Simulation summary

Mo2Ca3O7 (Cc, no. 9) by r2SCAN+U -> net magnetic moment per magnetic atom with unconstrained spin directions 0.00 μB
inverse spinel diiron nickel tetraoxide (Imma, no. 74) by r2SCAN+U -> net magnetic moment per magnetic atom with unconstrained spin directions 0.67 μB